Simulation summary

When Ba2SrZr2SnO9 (#156) (-1% biaxial strain in the (0001) plane) is calculated with MACE-MPA-0 (machine-learned potential), the energy relative to the unstrained cell is 2.563 meV/atom and the mean in-plane stress, positive in tension is -2.779 GPa.

We ran PET-MAD-S 1.6+D3(BJ) (machine-learned potential) on Al5BN6 (#146) (+2.4% uniaxial strain along [0001]) and found that its energy relative to the unstrained cell is 5.698 meV/atom and its uniaxial stress, positive in tension is 8.149 GPa.

When GaAlO3 (Cm) (+2% biaxial strain in the (100) plane, other dimensions held) is calculated with SevenNet-l3i5 (machine-learned potential), the energy relative to the unstrained cell is 10.01 meV/atom and the mean in-plane stress, positive in tension is 7.464 GPa.

We ran DFT (r2SCAN) on Ge7C (#156) (-0.8% biaxial strain in the (0001) plane) and found that its energy relative to the unstrained cell is 1.782 meV/atom and its mean in-plane stress, positive in tension is -1.651 GPa.

We ran Stillinger-Weber (force field) on Cd2ZnS2Se (#119) (+0.5% biaxial strain in the (001) plane) and found that its energy relative to the unstrained cell is 0.421 meV/atom and its mean in-plane stress, positive in tension is 0.558 GPa.

We ran DFT (PBE) on CdZnSeTe (R3m) (+1.6% biaxial strain in the (0001) plane, other dimensions held) and found that its energy relative to the unstrained cell is 4.458 meV/atom and its mean in-plane stress, positive in tension is 1.570 GPa.

When Ti2CSi (#166) (-1.6% biaxial strain in the (0001) plane) is calculated with SevenNet-l3i5 (machine-learned potential), the energy relative to the unstrained cell is 6.031 meV/atom and the mean in-plane stress, positive in tension is -4.786 GPa.

When indium arsenate (InAsO4) (#152) (+0.8% biaxial strain in the (0001) plane) is calculated with DFT (PBEsol), the energy relative to the unstrained cell is -0.150 meV/atom and the mean in-plane stress, positive in tension is 0.279 GPa.

We ran PET-OMat-S (machine-learned potential) on WMo3N4 (#164) (+3% biaxial strain in the (0001) plane) and found that its energy relative to the unstrained cell is 37.03 meV/atom and its mean in-plane stress, positive in tension is 18.28 GPa.

We ran SevenNet-0+D3(BJ) (machine-learned potential) on a two-dimensional (2D) nanosheet of CdPbO2 (+1% biaxial strain in its plane) and found that its energy relative to the unstrained cell is 1.376 meV/atom and its mean in-plane stress, positive in tension is 0.495 N/m.

We ran PET-OMat-S (machine-learned potential) on MnFeCo4Ni2 (#156) (-1% biaxial strain in the (0001) plane) and found that its energy relative to the unstrained cell is 2.734 meV/atom and its mean in-plane stress, positive in tension is -3.990 GPa.

When SnGe3Te4 (#8) (-1.5% biaxial strain in the (001) plane) is calculated with AM05 (remark: doubtful: this method may have relaxed the cell to another structure than the given one), the energy relative to the unstrained cell is 1.409 meV/atom and the mean in-plane stress, positive in tension is -0.354 GPa.

When C (R-3m) (+1.2% biaxial strain in the (0001) plane) is calculated with GFN1-xTB (tight binding), the energy relative to the unstrained cell is 11.15 meV/atom and the mean in-plane stress, positive in tension is 16.62 GPa.

When SiGe (P3m1) (+1.5% uniaxial strain along [0001], other dimensions held) is calculated with PW91, the energy relative to the unstrained cell is 2.695 meV/atom and the uniaxial stress, positive in tension is 2.570 GPa.

When HfNbCN (#160) (-1.5% uniaxial strain along [0001], other dimensions held) is calculated with PET-MAD-S 1.6 (machine-learned potential), the energy relative to the unstrained cell is 3.511 meV/atom and the uniaxial stress, positive in tension is -6.526 GPa.

We ran MACE-MPA-0 (machine-learned potential) on Sn3SiO8 (#148) (-0.5% biaxial strain in the (0001) plane) and found that its energy relative to the unstrained cell is 0.866 meV/atom and its mean in-plane stress, positive in tension is -2.712 GPa.

When Sn2Si3Ge5 (#119) (-1.2% biaxial strain in the (001) plane) is calculated with DFT (PBEsol) (remark: doubtful), the energy relative to the unstrained cell is 2.752 meV/atom.

When copper cobalt tin selenide (Cu2CoSnSe4) (#121) (-1.2% biaxial strain in the (110) plane) is calculated with PET-OMat-S (machine-learned potential), the energy relative to the unstrained cell is 1.977 meV/atom and the mean in-plane stress, positive in tension is -1.149 GPa.

When Pb6S5Se (#12) (-1.5% biaxial strain in the (001) plane) is calculated with PET-OMat-S (machine-learned potential), the energy relative to the unstrained cell is 2.971 meV/atom and the mean in-plane stress, positive in tension is -1.179 GPa.

When GaAl3O6 (#146) (+0.75% biaxial strain in the (11-20) plane) is calculated with PET-MAD-S 1.6 (machine-learned potential), the energy relative to the unstrained cell is 1.421 meV/atom and the mean in-plane stress, positive in tension is 3.422 GPa.

We ran DFT (LDA) on CuGa5Se8 (#111) (-1.2% uniaxial strain along [110]) and found that its energy relative to the unstrained cell is 0.926 meV/atom and its uniaxial stress, positive in tension is -1.097 GPa.

When Ge2COS (#9) (+1.5% biaxial strain in the (001) plane) is calculated with MACE-MPA-0 (machine-learned potential), the energy relative to the unstrained cell is 2.190 meV/atom and the mean in-plane stress, positive in tension is 1.246 GPa.

When GeSi5N8 (#6) (+1.2% uniaxial strain along [001]) is calculated with GFN1-xTB (tight binding), the energy relative to the unstrained cell is 1.150 meV/atom and the uniaxial stress, positive in tension is 2.665 GPa.

When Ba3HfTi2O9 (Pmm2) (-0.8% biaxial strain in the (001) plane) is calculated with DFT (PBE), the energy relative to the unstrained cell is 1.845 meV/atom and the mean in-plane stress, positive in tension is -2.504 GPa.

When a two-dimensional (2D) nanosheet of CuSnO2 (+0.75% biaxial strain in its plane) is calculated with PET-OMAD-S (machine-learned potential), the energy relative to the unstrained cell is 1.316 meV/atom and the mean in-plane stress, positive in tension is 0.769 N/m.

When TaNbC2 (P-6m2) (+1% uniaxial strain along [11-20]) is calculated with DFT (PBE) (remark: doubtful), the energy relative to the unstrained cell is -0.504 meV/atom.

When Li5NCl2 (R-3m) (-0.75% uniaxial strain along [1-100]) is calculated with r2SCAN+D3(BJ)-ATM, the energy relative to the unstrained cell is 0.204 meV/atom and the uniaxial stress, positive in tension is -0.665 GPa.

When Ca5ZnO6 (#187) (+1.5% biaxial strain in the (0001) plane) is calculated with rigid-ion Morse (force field), the energy relative to the unstrained cell is 4.278 meV/atom and the mean in-plane stress, positive in tension is 2.732 GPa.

We ran rev-vdW-DF2 on GeBiSb3Te7 (#156) (-1.5% biaxial strain in the (11-20) plane) and found that its energy relative to the unstrained cell is 3.568 meV/atom and its mean in-plane stress, positive in tension is -1.244 GPa.

We ran CHGNet 0.3.0 (machine-learned potential) on TlSe-type thallium indium ditelluride (+2% biaxial strain in the (110) plane, other dimensions held) and found that its energy relative to the unstrained cell is 1.733 meV/atom and its mean in-plane stress, positive in tension is 0.381 GPa.

When BeZnS2 (#160) (+3% biaxial strain in the (0001) plane, other dimensions held) is calculated with MACE-MPA-0 (machine-learned potential), the energy relative to the unstrained cell is 17.03 meV/atom and the mean in-plane stress, positive in tension is 4.970 GPa.

When CoPtCu6 (#187) (-1.5% biaxial strain in the (0001) plane) is calculated with MACE-MPA-0 (machine-learned potential), the energy relative to the unstrained cell is 5.467 meV/atom and the mean in-plane stress, positive in tension is -4.888 GPa.